Computed values

With r2SCAN+rVV10, we obtain for the etch step (*O)3SiF + H2O(g) → (*O)2SiF(OH) + *OH (H2O breaking the Si-O back bond; biaxially strained by -2%) on low-cristobalite SiO2(101) carrying 4.9 single silanol (≡Si–OH) sites per nm² (1.57 nm² cell) an outward dipole moment of the cell with the products adsorbed, relative to the unreacted surface of 0.25 e Å. Calculations on the etch step F2(g) → F (on a further Ge and a further Ge) + F (on the site's neighbour Ge), with the surface's Ge-Ge parted (the first reaction of F2 near the Ge-Ge back bond of (*Ge)2(*GeF)GeF) on F-Ge(100) surface (2×1, 1 F on each dimer atom) (1.28 nm² cell) with r2SCAN+rVV10 yield a Δμ⊥ per cell (initial surface → TS, outward positive) of -0.01 e Å and an outward dipole moment of the cell with the products adsorbed, relative to the unreacted surface of -0.02 e Å. With r2SCAN+rVV10, we obtain for the etch step (*GeH)(*Si)2Si(OH) + H2O(g) + H2O(g) → (*GeH)(*Si)Si(OH)2 + *SiH + H2O(g) (H2O breaking the Si-Si back bond, with a second H2O as the proton's relay) on hydrogen-passivated Si0.5Ge0.5(100)-2×1 surface with a single H bonded to every dimer atom (at the Si that starts bonded to O at 1.66, Si at 2.35, Si at 2.36 and Ge at 2.47 Å, whose 2.36 Å bond breaks, 1.22 nm² cell) (remark: one random arrangement of the alloy) a Δμ⊥ per cell (initial surface → TS, outward positive) of 0.28 e Å and a post-reaction outward dipole of the simulation cell minus that of the pre-reaction surface (any gas-phase product excluded) of 0.03 e Å. With r2SCAN+rVV10, we obtain for the reaction AsH2C(CH3)3(g) → AsHC(CH3)3* + H* (dissociative adsorption; AsHC(CH3)3 goes to the Ga atom and H to the P atom) at the two atoms of one dimer (bare Ga and bare P) on clean GaP(001)-2×4 with heterodimers (2.36 nm² cell) a Δμ⊥ per cell (TS minus unreacted surface, positive toward vacuum) of 0.52 e Å and a Δμz (outward), adsorbed-product state minus pre-step surface of -0.03 e Å. With r2SCAN+rVV10, we obtain for the etch step F2(g) → F (on 1 O) + F (on 1 Ti) (F2 breaking its F-F bond) on bare (101)-oriented anatase TiO2 surface (1.16 nm² cell) an outward dipole moment of the cell with the products adsorbed, relative to the unreacted surface of -0.26 e Å. Calculations on the etch step FNO(g) → F (held as an anion, near the surface but with no covalent bond to it) + NO (near the surface, with no covalent bond to it), with none of the surface's bonds parted, where the NO is held as a cation (the first reaction of FNO near the Si-Si back bond of (*Si)2(*SiCl)SiCl) on Si(100)-(2×1), with one Cl on each dimer atom (1.18 nm² cell) with r2SCAN+rVV10 yield an outward dipole moment of the cell with the products adsorbed, relative to the unreacted surface of 0.45 e Å. Calculations on the etch step (*Si)3CH + F2(g) → (*Si)2CHF + *SiF (F2 breaking the C-Si back bond) on 4H-SiC(000-1), with one H on each top C atom (0.98 nm² cell) with r2SCAN+rVV10 (remark: on the hexagonally stacked one of this polytype's two terraces) yield a post-reaction outward dipole of the simulation cell minus that of the pre-reaction surface (any gas-phase product excluded) of -0.40 e Å. With r2SCAN+rVV10, we obtain for the etch step *PH + HF(g) → F (on 1 In) + *PH-H (HF splitting its H-F bond; once the site has reacted with 1 HF) on clean InP(110) (1.47 nm² cell) (remark: the saddle covers only a later part of the step) a Δμ⊥ per cell (initial surface → TS, outward positive) of 0.08 e Å. With r2SCAN+rVV10, we obtain for the reaction Zn(C2H5)2(g) → ZnC2H5* + C2H5* (dissociative adsorption; ZnC2H5 goes to the N atom and C2H5 to the Al atom) at two bonded surface atoms (bare Al and bare N) on clean (11-20)-oriented AlN surface (1.07 nm² cell) (remark: the path is probably at a poor site) a Δμz (outward), adsorbed-product state minus pre-step surface of 0.13 e Å. Calculations on the etch step *OH + *OH → *O + H2O(g) (H2O forming from OH and a neighbouring OH; once the site has reacted with 2 HF) on clean bixbyite In2O3(111) surface (1.78 nm² cell) with r2SCAN+rVV10 yield a Δμ⊥ per cell (initial surface → TS, outward positive) of -0.19 e Å, a vacuum-referenced energy of the slab's highest occupied state after reaction and desorption of any volatile product of -6.74 eV, a lowest unoccupied orbital energy ε_LUMO of the slab relative to E_vac (post-step, any volatile product removed) of -5.40 eV and a post-reaction outward dipole of the simulation cell minus that of the pre-reaction surface (any gas-phase product excluded) of -0.46 e Å. With r2SCAN+rVV10, we obtain for the etch step *In + *AsH2 + HBr(g) → *In-Br + AsH3(g) (HBr turning AsH2 into AsH3; once the site has reacted with 2 HBr) on clean InAs(110) (1.57 nm² cell) a post-reaction outward dipole of the simulation cell minus that of the pre-reaction surface (any gas-phase product excluded) of 0.00 e Å. Calculations on the etch step *AsH2 + *AsH → *As + AsH3(g) (AsH3 forming from AsH2 and a neighbouring AsH; once the site has reacted with 3 HCl) on clean GaAs(110) (1.35 nm² cell) with r2SCAN+rVV10 yield a Δμ⊥ per cell (initial surface → TS, outward positive) of -0.01 e Å. With r2SCAN+rVV10, we obtain for the etch step *Al + *OH + HF(g) + H2O(g) → *Al-F + H2O(g) + H2O(g) (HF turning OH into H2O, with H2O as the proton's relay) on hydroxyl-covered α-phase Al2O3(1-102), terminal OH 4.1 nm⁻², bridging OH 4.1 nm⁻² (1.22 nm² cell) a post-reaction outward dipole of the simulation cell minus that of the pre-reaction surface (any gas-phase product excluded) of -0.19 e Å. Calculations on the etch step (*N)SiCl3 + HF(g) → *NH + SiCl3F(g) (HF breaking the last Si-N back bond; once the site has reacted with 2 HCl) on β-Si3N4(0001) with Cl and NH coverages of 6.0 and 6.0 nm⁻² (1.50 nm² cell) with r2SCAN+rVV10 (remark: includes the strain of a crowded layer) yield a Δμ⊥ per cell (initial surface → TS, outward positive) of 0.04 e Å and a post-reaction outward dipole of the simulation cell minus that of the pre-reaction surface (any gas-phase product excluded) of 0.19 e Å.